the aqueous cleavage of the Si-F bond of Si(OH)2F-F by water (helped by HF) (3 further explicit waters, etchant at 1 mol/L, associative path) was studied in DLPNO-CCSD(T)/CBS//B3LYP-D4 plus ωB97M-V/SMD solvation (remark: this method missed its lab check), where its Gibbs energy change ΔG for forming the prereaction complex from the separated reactants at 25 °C equals 18.0 kJ mol⁻¹, its Gibbs free energy of the first transition state (Si-O bond formation and H transfer) relative to the separated reactants at 25 °C equals 37.4 kJ mol⁻¹, its ΔG of the adduct intermediate with respect to the separate reactants at 25 °C equals 31.3 kJ mol⁻¹, its free energy of the second transition state (Si–F bond breaking and 4 hydrogen transfers) with respect to the isolated reactants at 25 °C equals 70.7 kJ mol⁻¹ and its free energy of the product complex with respect to the isolated reactants at 25 °C equals 47.5 kJ mol⁻¹. the N_O defect in amorphous InGaZnO₄ (O position with an original first shell of Ga at 1.89 Å, Zn at 2.02 Å and In at 2.18 Å, E_C − E_F = 0, w.r.t. ½N₂ and ½O₂) was studied in DFT-HSE06 (remark: a learned potential made the glass; not checked against measurements, and a related check on crystals missed; one site in one model), where its E_f (q = +1) equals 5.85 eV and its E_f (q = -1) equals 3.63 eV. Within HSE06-D3(BJ)//r2SCAN+rVV10 with a ωB97M-V cluster correction, the reaction GeH2(g) → GeH2* (addition to dangling bonds; the Ge atom bridges the two sites) at the two atoms of the upper terrace's last dimer (bare Si and bare Si) on otherwise hydrogen-terminated Si(001) 2x1 surface with rebonded SB-type steps (in-plane supercell area 4.73 nm²) (remark: not checked against measurements) is found to have a product energy referenced to the separated reactants of -2.94 eV. Within DFT-PBEsol, the silicon vacancy on the silicon-terminated (100) face of PdSi in the MnP structure (non-reconstructed surface) (remark: the same calculation in r2SCAN missed its lab check on pure metals' adatoms; another, rearranged cut of this plane is lower; this ideal face wouldn't be stable in equilibrium) is found to have an E_m (∥ [010]) of 0.61 eV, a diffusion activation energy Q = E_f + E_m along [010], stoichiometric crystal at 300 °C of 0.84 eV and a migration barrier along [010] relative to the lowest metastable state on the path of 0.61 eV. An O atom (of a hydroxyl; neighbours Ga at 2.12 Å (which has 5 O), In at 2.23 Å (5 O), In at 2.25 Å (5 O); H at 0.989 Å; 0.99 Å from the defect) at interstitial H (charge +1; as a hydroxyl; nearest metals In at 2.4 Å, Ga at 2.6 Å, In at 2.7 Å, In at 2.9 Å and Ga at 3.2 Å) in amorphous In-Ga-O with In:Ga = 3:1 (spectrum broadened by 1 eV, photon energies calibrated using the experimental ZnO peak) was studied in r2SCAN with a full core hole (remark: such values missed their lab check; a learned potential made the glass), where its onset energy of the oxygen K-edge NEXAFS spectrum at the 0.25 Mb level equals 533.59 eV, its absorption-weighted mean photon energy ⟨E⟩ at the O K edge from 528 to 548 eV equals 539.11 eV, its photon energy of the 1st of 3 absorption maxima at the oxygen K edge equals 535.1 eV, its O K-edge XAS peak position (peak 2 of 3) equals 537.5 eV and its energy of the 3rd of 3 absorption maxima at the oxygen K edge equals 539.5 eV. A C atom (bonded to H, N and C, and to Cu of the surface; one of 2 alike) of intact adsorbed pyridine on pristine Cu(100) (coverage = 0.99/nm2) was studied in r2SCAN+rVV10, where its bond distance R(C–H) equals 1.09 Å, its bond distance R(C–N) equals 1.37 Å, its carbon–carbon bond length equals 1.41 Å, its carbon–copper bond distance to the surface equals 2.22 Å and its vertical offset Δz from the highest non-H atom of the pre-adsorption surface equals 2.1 Å. Within transition-state theory with Eckart tunneling on ωB97M-V//ωB97X-D3(BJ), the gas-phase abstraction GeCl4 + SiCl3 → GeCl3 + SiCl4 is found to have a log10(k_∞/k_coll) at 100 °C of -8.2, a log10(k_∞/k_coll) at 200 °C of -7.4, a log10(k_∞/k_coll) at 300 °C of -7.0 and a log10(k_∞/k_coll) at 400 °C of -6.7. Within DFT-r2SCAN, RuLaGe₃ (I4mm, No. 107) (r²SCAN geometry) is found to have a (ρ₀λ)_a, constant mean free path of 23.7 ×10⁻¹⁶ Ω m², a ρ₀λ product along c (constant mean free path approximation) of 12.8 ×10⁻¹⁶ Ω m² and a ρλ product (constant mean free path, from the direction-averaged conductivity) of 18.4 ×10⁻¹⁶ Ω m².